First-principles data

HISS gives H_i near the o-HfO2(100)/a-SiO2 interface (0.8 Å into the amorphous SiO2 from interface 2, bonded to 1 O at charge +1, bonded to 2 Hf at charge -1, Fermi level at the VBM of orthorhombic HfO2, against H2 molecules) (remark: one site in one model; not checked against measurements) a formation energy (charge +1) of -4.72 eV. rev-vdW-DF2 predicts that SiH2I adsorbed on Si-terminated PtSi(011) (axes b < a < c) precovered with 6.3 Cl per nm² (surface cell area 1.58 nm²) (remark: this method missed its lab check on clean surfaces) has a formation energy (against SiH4(g), HI(g) and H2(g)) of -0.87 eV and a change in adsorption energy from the clean surface (positive if weaker) of 0.92 eV. RPBE//rev-vdW-DF2 gives atomic Ru adsorbed on Ru(0001) (remark: the same calculation in rev-vdW-DF2 missed its lab check) a formation energy (against Ru(s)) of 1.24 eV. r2SCAN+rVV10//rev-vdW-DF2 gives CH3CH2C adsorbed on Si-terminated IrSi(011) (axes b < a < c) (remark: the same calculation in rev-vdW-DF2 missed its lab check) a formation energy (against CH4(g) and H2(g)) of 2.95 eV.